DFT results

## Nb₃TiP₄ (#25)
vdW-DF3-opt1 results
formation energy: -0.9 eV/atom